Simulation summary

| Compound | Functional | Interface energy [J/m2] |
|---|---|---|
| silicon(110)–tungsten disilicide interface, with interfacial Sr | r²SCAN | 1.46 |
| 3C-SiC(110)–Ti₃Sb interface | r²SCAN | 0.86 |
| H-terminated diamond(111)–ZrMo₂ interface | r²SCAN | 1.39 |
| β-Ga₂O₃(001)–magnesium diboride interface | r²SCAN | -1.55 |